Computed values

1. Ca3Se2S in P-3m1: HSE06 ion-clamped dielectric constant 4.83, refractive index (RI) 2.20, optical anisotropy Δn 0.005, reflectivity below the band gap 0.140, electronic polarisability 19.9 Å³ per formula unit
2. SrSeO3 in Pnma: HSE06 ion-clamped dielectric constant 3.13, refractive index (RI) 1.77, optical anisotropy Δn 0.062, reflectivity below the band gap 0.077, electronic polarisability 7.60 Å³ per formula unit
3. ZnCrTiS4 in Imma: r²SCAN+U and HSE06 ion-clamped dielectric constant 7.48, vibrational part of the static dielectric constant 4.19, refractive index (RI) 2.73, optical anisotropy Δn 0.038, reflectivity below the band gap 0.216, electronic polarisability 21.3 Å³ per formula unit
4. α-Mg2GeO4: r2SCAN ion-clamped dielectric constant 3.00, vibrational part of the static dielectric constant 4.49, refractive index (RI) 1.73, optical anisotropy Δn 0.073, reflectivity below the band gap 0.072, electronic polarisability 7.27 Å³ per formula unit [experimental value: refractive index 1.763 (orthorhombic, at 589 nm, greatest principal value)]
5. La(CN2)F in Cmcm: r2SCAN ion-clamped dielectric constant 4.04, vibrational part of the static dielectric constant 10.4, refractive index (RI) 2.01, optical anisotropy Δn 0.361, reflectivity below the band gap 0.113, electronic polarisability 7.97 Å³ per formula unit
6. Pb3Ga3Ge2SbO14 in P321: HSE06 ion-clamped dielectric constant 3.91, refractive index (RI) 1.98, optical anisotropy Δn 0.009, reflectivity below the band gap 0.108, electronic polarisability 37.4 Å³ per formula unit
7. KCoP3O9 in P-6c2: r²SCAN+U and HSE06 ion-clamped dielectric constant 2.45, vibrational part of the static dielectric constant 2.91, refractive index (RI) 1.57, optical anisotropy Δn 0.004, reflectivity below the band gap 0.049, electronic polarisability 14.6 Å³ per formula unit
8. K2ReF8 in Pnma: HSE06 ion-clamped dielectric constant 2.21, refractive index (RI) 1.49, optical anisotropy Δn 0.020, reflectivity below the band gap 0.038, electronic polarisability 10.8 Å³ per formula unit
9. Ba2NbF8 in Cm: r²SCAN and HSE06 ion-clamped dielectric constant 2.45, vibrational part of the static dielectric constant 7.40, refractive index (RI) 1.57, optical anisotropy Δn 0.023, reflectivity below the band gap 0.049, electronic polarisability 13.2 Å³ per formula unit
10. SmAsO4 in I41/amd: HSE06 ion-clamped dielectric constant 3.21, refractive index (RI) 1.79, optical anisotropy Δn 0.108, reflectivity below the band gap 0.081, electronic polarisability 8.40 Å³ per formula unit
11. CaCuScSe3 in P21/m: HSE06 ion-clamped dielectric constant 7.02, refractive index (RI) 2.65, optical anisotropy Δn 0.249, reflectivity below the band gap 0.204, electronic polarisability 21.1 Å³ per formula unit
12. SrGeF6 in R-3: HSE06 ion-clamped dielectric constant 1.95, refractive index (RI) 1.40, optical anisotropy Δn 0.008, reflectivity below the band gap 0.027, electronic polarisability 6.86 Å³ per formula unit
13. Sr6MnO8 in Fm-3m: r²SCAN+U and HSE06 ion-clamped dielectric constant 3.55, vibrational part of the static dielectric constant 10.7, refractive index (RI) 1.88, optical anisotropy Δn 0.000, reflectivity below the band gap 0.094, electronic polarisability 27.4 Å³ per formula unit
14. WMo3Se8 in P-6m2: r²SCAN and r²SCAN+rVV10 ion-clamped dielectric constant 12.6, vibrational part of the static dielectric constant 0.26, refractive index (RI) 3.55, optical anisotropy Δn 1.365, reflectivity below the band gap 0.314, electronic polarisability 47.0 Å³ per formula unit
15. LaZrSbO6 in P-31c: HSE06 ion-clamped dielectric constant 3.67, refractive index (RI) 1.92, optical anisotropy Δn 0.127, reflectivity below the band gap 0.099, electronic polarisability 14.7 Å³ per formula unit
16. Bi12SnO20 in I23: HSE06 ion-clamped dielectric constant 5.42, refractive index (RI) 2.33, optical anisotropy Δn 0.000, reflectivity below the band gap 0.159, electronic polarisability 76.8 Å³ per formula unit
17. Cs3Bi2Br9 in P-3m1: HSE06 ion-clamped dielectric constant 3.83, refractive index (RI) 1.96, optical anisotropy Δn 0.002, reflectivity below the band gap 0.105, electronic polarisability 61.3 Å³ per formula unit
18. Na2PtO2 in Immm: r2SCAN ion-clamped dielectric constant 4.15, vibrational part of the static dielectric constant 3.95, refractive index (RI) 2.04, optical anisotropy Δn 0.428, reflectivity below the band gap 0.117, electronic polarisability 8.27 Å³ per formula unit
19. MoOF in P3m1: r²SCAN+U+rVV10 and HSE06 ion-clamped dielectric constant 4.24, vibrational part of the static dielectric constant 3.61, refractive index (RI) 2.06, optical anisotropy Δn 0.363, reflectivity below the band gap 0.120, electronic polarisability 4.72 Å³ per formula unit
20. Cu8Fe2O5(PO4)4 in C2: HSE06 ion-clamped dielectric constant 3.59, refractive index (RI) 1.89, optical anisotropy Δn 0.035, reflectivity below the band gap 0.096, electronic polarisability 45.9 Å³ per formula unit
21. TmAgSe2 in P212121: r2SCAN ion-clamped dielectric constant 7.65, vibrational part of the static dielectric constant 8.72, refractive index (RI) 2.77, optical anisotropy Δn 0.127, reflectivity below the band gap 0.220, electronic polarisability 15.9 Å³ per formula unit
22. BaSr2(AsO4)2 in R-3m: HSE06 ion-clamped dielectric constant 3.11, refractive index (RI) 1.76, optical anisotropy Δn 0.012, reflectivity below the band gap 0.076, electronic polarisability 18.5 Å³ per formula unit
23. BaGa4O7 in C2/c: r2SCAN ion-clamped dielectric constant 3.15, vibrational part of the static dielectric constant 6.03, refractive index (RI) 1.78, optical anisotropy Δn 0.040, reflectivity below the band gap 0.078, electronic polarisability 17.9 Å³ per formula unit
24. Bi2Ge2O7 in C2/m: HSE06 ion-clamped dielectric constant 4.13, refractive index (RI) 2.03, optical anisotropy Δn 0.135, reflectivity below the band gap 0.116, electronic polarisability 19.8 Å³ per formula unit
25. CaNiP2O7 in P-1: r²SCAN+U and HSE06 ion-clamped dielectric constant 2.87, vibrational part of the static dielectric constant 5.38, refractive index (RI) 1.69, optical anisotropy Δn 0.024, reflectivity below the band gap 0.066, electronic polarisability 11.4 Å³ per formula unit
26. KHoW2O8 in C2/c: r2SCAN ion-clamped dielectric constant 4.05, vibrational part of the static dielectric constant 8.52, refractive index (RI) 2.01, optical anisotropy Δn 0.078, reflectivity below the band gap 0.113, electronic polarisability 18.8 Å³ per formula unit
27. ScWN3 in P21/m: HSE06 ion-clamped dielectric constant 7.01, refractive index (RI) 2.65, optical anisotropy Δn 0.375, reflectivity below the band gap 0.204, electronic polarisability 10.8 Å³ per formula unit
28. La3SiN4F in Pnma: r2SCAN ion-clamped dielectric constant 6.47, vibrational part of the static dielectric constant 23.3, refractive index (RI) 2.54, optical anisotropy Δn 0.095, reflectivity below the band gap 0.190, electronic polarisability 20.4 Å³ per formula unit
29. chalcocyanite (CuSO4): r²SCAN and HSE06 ion-clamped dielectric constant 3.00, vibrational part of the static dielectric constant 4.23, refractive index (RI) 1.73, optical anisotropy Δn 0.022, reflectivity below the band gap 0.072, electronic polarisability 6.51 Å³ per formula unit [experimental value: refractive index 1.733 (at 589 nm, 298 K)]
30. wolframite-type NiMoO4 in P2/c: PBEsol+U ion-clamped dielectric constant 6.30, vibrational part of the static dielectric constant 10.9, refractive index (RI) 2.51, optical anisotropy Δn 0.218, reflectivity below the band gap 0.185, electronic polarisability 9.69 Å³ per formula unit
31. Ba2ZrO4 in Pbam: HSE06 ion-clamped dielectric constant 3.89, refractive index (RI) 1.97, optical anisotropy Δn 0.055, reflectivity below the band gap 0.107, electronic polarisability 13.9 Å³ per formula unit
32. FePS in P21/c: r2SCAN ion-clamped dielectric constant 19.4, vibrational part of the static dielectric constant 8.79, refractive index (RI) 4.40, optical anisotropy Δn 0.192, reflectivity below the band gap 0.397, electronic polarisability 8.01 Å³ per formula unit